## gas-phase dissociative ionization e⁻ + ZnMe(tBu) → Zn(tBu)⁺ + CH3 + 2 e⁻
PBE0-D3(BJ)//ωB97X-D3(BJ) results
remark: not checked against measurements
thermochemical onset at 0 K: 9.40 eV

## gas-phase ion-pair formation e⁻ + Si(NMe2)(OMe) → Si(OMe)⁺ + NMe2⁻ + e⁻
B2GP-PLYP-D3(BJ)//ωB97X-D3(BJ) results
remark: not checked against measurements
thermochemical onset at 0 K: 9.64 eV

## gas-phase ion-pair formation e⁻ + MeNHNH2 → NHMe⁺ (rearranged) + NH2⁻ + e⁻, parent molecule: methylhydrazine
PBE0-D3(BJ)//ωB97X-D3(BJ) results
remark: not checked against measurements
thermochemical onset at 0 K: 8.18 eV

## the gas-phase dissociative electron attachment e⁻ + BiH2 → BiH + H⁻
ωB97M-V//ωB97X-D3(BJ) results
remark: not checked against measurements
thermochemical onset at 0 K: 1.41 eV

## gas-phase ion-pair formation e⁻ + ZnCl2(NHMe2) → ZnCl(NHMe2)⁺ + Cl⁻ + e⁻
PBE0-D3(BJ)//ωB97X-D3(BJ) results
remark: not checked against measurements
thermochemical onset at 0 K: 6.95 eV

## gas-phase dissociative ionization e⁻ + CoCp(CO)(N2) → Co(CO)(N2) + Cp⁺ + 2 e⁻
r2SCAN-D4//ωB97X-D3(BJ) results
remark: not checked against measurements; a ground state's spin is unsure
thermochemical onset at 0 K: 11.47 eV

## gas-phase dissociative ionization e⁻ + Ti(NEtMe)3 → Ti(NEtMe)2⁺ (rearranged) + NEtMe + 2 e⁻
r2SCAN-D4//ωB97X-D3(BJ) results
remark: not checked against measurements
thermochemical onset at 0 K: 8.58 eV

## gas-phase dissociative electron attachment e⁻ + ZnCl(NEt2) → ZnCl + NEt2⁻
ωB97M-V//ωB97X-D3(BJ) results
remark: not checked against measurements
thermochemical onset at 0 K: 2.30 eV

## the gas-phase ion-pair formation e⁻ + AlCl2(OMe) → AlCl(OMe)⁺ + Cl⁻ + e⁻
B2GP-PLYP-D3(BJ)//ωB97X-D3(BJ) results
remark: not checked against measurements
thermochemical onset at 0 K: 8.73 eV

## gas-phase dissociative electron attachment e⁻ + ZrCl2(OtBu) → ZrCl(OtBu) + Cl⁻
r2SCAN-D4//ωB97X-D3(BJ) results
remark: not checked against measurements; a ground state's spin is unsure
thermochemical onset at 0 K: 1.84 eV

## electron-attachment-induced cleavage of vapor-phase AlOCl2 into neutral AlCl2 and the atomic oxygen anion
ωB97M-V//ωB97X-D3(BJ) results
remark: not checked against measurements
thermochemical onset at 0 K: 3.17 eV

## gas-phase DEA channel IrCl2(NH2) + e⁻ → IrCl2⁻ + NH2
PBE0-D3(BJ)//ωB97X-D3(BJ) results
remark: not checked against measurements
thermochemical onset at 0 K: -0.24 eV

## the gas-phase dissociative ionization e⁻ + Ni(C2H4)(CO) → Ni(C2H4) + CO⁺ + 2 e⁻
ωB97M-V//ωB97X-D3(BJ) results
remark: not checked against measurements
thermochemical onset at 0 K: 16.01 eV

## formation of rearranged Al(OH2)⁻ and neutral H by DEA to AlH(OH2) in the gas phase
ωB97M-V//ωB97X-D3(BJ) results
remark: not checked against measurements; a structure keeps a stray imaginary mode
thermochemical onset at 0 K: 0.36 eV

## gas-phase dissociative ionization e⁻ + C4F10 → n-C4F9 + F⁺ + 2 e⁻, parent molecule: decafluorobutane
B2GP-PLYP-D3(BJ)//ωB97X-D3(BJ) results
remark: this method's mean absolute error is over its lab check's limit
thermochemical onset at 0 K: 22.54 eV

## the gas-phase dissociative electron attachment e⁻ + ZrCl3(OEt) → ZrCl3⁻ + OEt
PBE0-D3(BJ)//ωB97X-D3(BJ) results
remark: not checked against measurements; a ground state's spin is unsure; a structure keeps a stray imaginary mode
thermochemical onset at 0 K: 3.54 eV

## gas-phase dissociative ionization e⁻ + SeH(SMe) → Se(SMe)⁺ + H + 2 e⁻
CCSD(T)//ωB97X-D3(BJ) results
remark: not checked against measurements; spin-contaminated
thermochemical onset at 0 K: 11.22 eV

## gas-phase dissociative electron attachment e⁻ + CoCl(tmeda) → Co(tmeda)⁻ (as loosely held pieces) + Cl, tmeda: tetramethylethylenediamine
PBE0-D3(BJ)//ωB97X-D3(BJ) results
remark: not checked against measurements
thermochemical onset at 0 K: 4.87 eV

## the gas-phase dissociative ionization e⁻ + HNEtMe → NEtMe + H⁺ + 2 e⁻, parent molecule: ethylmethylamine
CCSD(T)//ωB97X-D3(BJ) results
thermochemical onset at 0 K: 17.56 eV

## gas-phase dissociative electron attachment e⁻ + P(tBu)Cl2 → P(tBu)Cl + Cl⁻
PBE0-D3(BJ)//ωB97X-D3(BJ) results
remark: not checked against measurements
thermochemical onset at 0 K: -0.06 eV

## gas-phase ion-pair formation e⁻ + La(tBu)Cl2 → La(tBu)Cl⁺ (rearranged) + Cl⁻ + e⁻
r2SCAN-D4//ωB97X-D3(BJ) results
remark: not checked against measurements
thermochemical onset at 0 K: 6.85 eV

## gas-phase dissociative electron attachment e⁻ + Rh(EtCp)(CO)2 → Rh(EtCp)(CO)⁻ + CO
r2SCAN-D4//ωB97X-D3(BJ) results
remark: not checked against measurements
thermochemical onset at 0 K: 0.99 eV

## gas-phase dissociative electron attachment e⁻ + Ga(NEt2) → Ga + NEt2⁻
B2GP-PLYP-D3(BJ)//ωB97X-D3(BJ) results
remark: not checked against measurements
thermochemical onset at 0 K: 2.52 eV

## dissociative electron ionisation of an isolated AsH(NH2) molecule into AsH⁺, neutral NH2 and 2 outgoing electrons
PBE0-D3(BJ)//ωB97X-D3(BJ) results
remark: not checked against measurements
thermochemical onset at 0 K: 12.37 eV